r2SCAN+rVV10 gives C$_{4}$H$_{3}$Br$_{3}$N$_{2}$ in P$\bar{1}$ a number of electrons in occupied 2p states per C atom of 2.5, a barycentre of the filled part of the C 2p band referenced to the valence band edge E$_{v}$ of -5.82 eV, a number of electrons in occupied 1s states per H atom of 0.6, a barycentre of the filled part of the H 1s band referenced to the valence band edge E$_{v}$ of -5.91 eV, a number of electrons in occupied 2p states per N atom of 3.3 and a barycentre of the filled part of the N 2p band referenced to the valence band edge E$_{v}$ of -5.13 eV.
r²SCAN gives KAgSO$_{4}$ in P6$_{3}$ a CBM effective mass of 0.61 m0.